Calculated properties

Crystal  Case  Method  Remark  Result
amorphous Ta2O5 with 4.7×10¹⁴ OH/cm²  reaction O-H* + Ru(EtCp)2 → O-Ru(EtCp)* + EtCpH (Ru(EtCp)2 = bis(ethylcyclopentadienyl)ruthenium), 1.27 nm² supercell  r2SCAN+rVV10  this method missed its lab check on barriers; one patch of a glass that a learned potential made; the slab has a lower form  activation barrier from the adsorbed state 1.54 eV; apparent barrier (transition state vs. separated reactants) 0.13 eV
otherwise clean Si(001)-2x1 strained in plane by +3.0%  reaction SiH2* → SiH* + H* (decomposition of an adsorbed fragment; the group's H moves to a surface Si atom that is bonded to its site) bridging neighbouring atoms of two dimers in one row (Si and Si), 2.51 nm² surface cell  r2SCAN+rVV10  this method missed its lab check on barriers; a bare dimer is flat rather than buckled in some state; a state with two lone dangling bonds may have a lower, spin-polarized form; on this stretched face a flat dimer may be lower; the reference surface isn't in its lowest form  activation energy relative to the initial point of the path 0.95 eV; reverse reaction barrier 0.81 eV; maximum uphill energy along the reaction pathway, from any state to any later one 0.95 eV
α-cristobalite SiO2 cut along the (101) plane and hydroxylated to 4.9 Q³ Si–OH groups per nm²  etch step (*O)3Si(CF3) + HCl(g) → (*O)3SiCl + CHF3(g) (HCl replacing CF3), 1.63 nm² surface cell  HSE06-D3(BJ)//r2SCAN+rVV10  r2SCAN+rVV10 missed its lab check on barriers  activation energy from the adsorbed state 2.69 eV; E(TS) − E(separated reactants) 2.39 eV; ΔE‡_rev (adsorbed products → TS) 4.08 eV
bare TiN(100)  reaction Ru(EtCp)2 → C14H17Ru* + H* (by C-H scission, on the surface's metal atoms; Ru(EtCp)2 = bis(ethylcyclopentadienyl)ruthenium), 1.16 nm² cell  optB88-vdW//r2SCAN+rVV10  r2SCAN+rVV10 missed its lab check on barriers; crowded by its periodic images; its electronic state is in doubt  activation barrier from the adsorbed state 1.31 eV